| Compound | Space group | System | Method | Remark | Result |
|---|---|---|---|---|---|
| θ-Al2O3 | - | hydrogen in an interstitial position neighboring hydrogen in an interstitial position, charge +1, spin 1/2, about C1 symmetry, nucleus: H with 1 O at 0.97 Å, part of the defect, 2.94 Å from the atom with the most spin | hybrid DFT (HSE06) | this charge is never the stable one | A_iso(¹H) 0.09 MHz; ¹H anisotropic hyperfine constant b (A∥ = a + 2b) 2.18 MHz; net spin within the atom's Voronoi cell -0.001 electrons |
| monoclinic HfO2 | - | tungsten replacing hafnium neighboring hydrogen in an interstitial position, charge +1, spin 1, about C1 symmetry, nucleus: H with 1 O at 0.98 Å and 1 Hf at 2.35 Å, part of the defect, 2.57 Å from the atom with the most spin | r2SCAN on HSE06 geometries | - | A_iso(¹H) 9.69 MHz; ¹H anisotropic hyperfine constant b (A∥ = a + 2b) 3.91 MHz; net spin within the atom's Voronoi cell 0.017 electrons |
| h-BN | P63/mmc | B on N's site next to interstitial H, at the measured lattice, charge 0, spin 1/2, about Cs symmetry, nucleus: H with 2 B at 1.24 to 1.38 Å, part of the defect, 1.24 Å from the atom with the most spin | DD-PBE0 on HSE06 geometries | - | A_iso(¹H) 34.9 MHz; ¹H anisotropic hyperfine constant b (A∥ = a + 2b) -10.2 MHz; net spin within the atom's Voronoi cell 0.079 electrons |
| monoclinic ZrO2 | P21/c | La on Zr's site next to interstitial H, charge -1, spin 1/2, about C1 symmetry, nucleus: H with 1 O at 0.98 Å and 2 Zr at 2.37 to 2.49 Å, part of the defect, 2.37 Å from the atom with the most spin | PBEsol on HSE06 geometries | this charge is never the stable one | A_iso(¹H) 19.3 MHz; ¹H anisotropic hyperfine constant b (A∥ = a + 2b) 2.12 MHz; net spin within the atom's Voronoi cell 0.017 electrons |
| 3C-SiC | F-43m, no. 216 | antisite carbon on the silicon sublattice neighboring hydrogen in an interstitial position, 3C polytype, charge 0, spin 1/2, about C3v symmetry, nucleus: H with 1 C at 1.09 Å, part of the defect, 1.65 Å from the atom with the most spin | r2SCAN on HSE06 geometries | - | A_iso(¹H) -24.0 MHz; ¹H anisotropic hyperfine constant b (A∥ = a + 2b) 18.8 MHz; net spin within the atom's Voronoi cell 0.040 electrons |
| bixbyite Y2O3 | - | hydrogen in an interstitial position neighboring hydrogen in an interstitial position, charge -1, spin 1/2, about C3 symmetry, nucleus: H with 4 Y at 2.31 Å and 6 O at 2.54 to 2.59 Å, part of the defect, 4.17 Å from the atom with the most spin | PBEsol on HSE06 geometries | this charge is never the stable one | A_iso(¹H) 0.71 MHz; ¹H anisotropic hyperfine constant b (A∥ = a + 2b) 0.80 MHz; net spin within the atom's Voronoi cell 0.000 electrons |
| wurtzite AlN | P63mc | Be on Al's site next to interstitial H, charge -1, spin 1/2, about Cs symmetry, nucleus: H with 3 Al at 1.94 to 2.05 Å and 3 N at 2.01 to 2.14 Å, part of the defect and with the most spin | hybrid DFT (HSE06) | this charge is never the stable one | A_iso(¹H) 1105 MHz; ¹H anisotropic hyperfine constant b (A∥ = a + 2b) 1.81 MHz; net spin within the atom's Voronoi cell 0.528 electrons; local s-channel spin population (PAW-sphere projection) 0.289 electrons; local p-channel spin population (PAW-sphere projection) 0.003 electrons |